Simulation summary

Mo3CoB3 (space group Cmcm), (100) surface, ending in Mo3CoB3 over Mo3CoB3; DFT (r2SCAN); shift of the outer Co atoms toward the vacuum, relative to the slab midplane -0.07 Å; shift of the outer Mo atoms toward the vacuum, relative to the slab midplane -0.11 Å; shift of the outer B atoms toward the vacuum, relative to the slab midplane -0.10 Å
zinc-blende CdTe (space group F-43m), As on Te's site next to a vacancy of Cd; hybrid DFT (HSE06) (remark: As_Te–v_Cd(+2) can rearrange into a lower defect; As_Te–v_Cd can rearrange into a lower defect); metastable E(+2/+1) - E_VBM 0.63 eV; metastable E_CBM - E(+2/+1) 0.88 eV
PdPb2 (space group I4/mcm, #140), (110)-oriented surface, a half-occupied layer of Pb termination above Pb; DFT (r2SCAN); shift of the outer Pb atoms toward the vacuum, relative to the slab midplane -0.31 Å
monoclinic hafnium oxide (space group P21/c, #14), C dopant on an O site neighboring a Ca dopant on a Hf site; hybrid DFT (HSE06); E(0/-1) - E_VBM 3.45 eV; E_CBM - E(0/-1) 2.24 eV; E(-1/-3) - E_VBM 3.75 eV; E_CBM - E(-1/-3) 1.94 eV; E(-3/-4) - E_VBM 4.08 eV; E_CBM - E(-3/-4) 1.60 eV
MnNi4Ga3 (space group R-3m, #166), (0001)-oriented surface, a half-occupied layer of Ni termination above Ga; DFT (r2SCAN); WF 4.60 eV
InAsSe3 (space group Cmc21, #36), Mg dopant on an In site, growth conditions most conducive to defect formation; r2SCAN+rVV10 with HSE06 band edges; E_f(q = +1, E_F = E_VBM) 1.24 eV; E_f(q = 0, E_F = E_VBM) 0.72 eV; E_f(q = -1, E_F = E_VBM) 0.73 eV
CaNiAl6 (space group P4/mmm, #123), (100)-oriented surface, 4 Al termination above CaNiAl2; DFT (r2SCAN); WF 4.47 eV
CaY2O4 (space group Fd-3m, #227), (100)-oriented surface, a half-occupied layer of Ca termination above 2 O, from the bulk band edges; DFT (r2SCAN); EA 0.50 eV
La0.625Y0.375VO3 (space group P21/c), random alloy; r2SCAN+U; average sphere-integrated spin moment magnitude per V atom 1.49 μB
elpasolite Cs2NaErCl6, vacant Na site, growth conditions most conducive to defect formation; r2SCAN+rVV10 with HSE06 band edges (remark: further charges may be stable); E_f(q = +1, E_F = E_VBM) 1.16 eV; E_f(q = 0, E_F = E_VBM) 1.26 eV; E_f(q = -1, E_F = E_VBM) 2.95 eV
B-type scandium oxide, (010)-oriented surface, Sc2O3 termination above Sc2O3; DFT (r2SCAN); onset of empty surface states below the bulk CB edge 0.41 eV; average surface stress (f_xx + f_yy)/2 (positive in tension) 0.7 N/m
Cd4TeSe2S (space group I-42m, #121), (102)-oriented surface, Cd4TeSe2S termination above Cd4TeSe2S, from the bulk band edges; r2SCAN+rVV10; EA 4.80 eV